{"formula": "RuFe2Al3", "sg": "P4/mmm", "case": "(110) surface, 4.1 Å film", "xc": "hybrid DFT (HSE06)", "theoretical electronic band gap [eV]": 0.00}
{"formula": "MoIr3", "sg": "P6_3/mmc", "case": "(0001) slab, slab thickness = 6.6 Å", "xc": "hybrid DFT (HSE06)", "theoretical electronic band gap [eV]": 0.00}
{"formula": "BeZnS2", "case": "(11-20) thin film, approx. thickness: 7 Å, orientation: {110} (parent cubic basis), substitution: Se for outermost S", "xc": "TASK", "theoretical electronic band gap [eV]": 4.31}
{"formula": "BaSrF2", "sg": "R-3m", "case": "(11-20) slab, slab thickness = 8.8 Å", "xc": "DFT (r2SCAN)", "theoretical electronic band gap [eV]": 0.00}
{"formula": "half-Heusler LuPdBi", "xc": "hybrid DFT (HSE06)", "theoretical electronic band gap [eV]": 0.00}
{"formula": "TaW5Mo6", "sg": "Immm", "case": "(001) slab, slab thickness = 20.1 Å", "xc": "hybrid DFT (HSE06)", "theoretical electronic band gap [eV]": 0.00}
{"formula": "MnGa3", "sg": "P4_2/mnm", "case": "(100) slab, slab thickness = 6.2 Å", "xc": "DFT (r2SCAN)", "theoretical electronic band gap [eV]": 0.00}
{"formula": "TaPt2", "case": "(001) film, about 8 Å thick ({11-20} on the underlying hexagonal axes), with V for the outermost Ta", "xc": "HSE03", "theoretical electronic band gap [eV]": 0.00}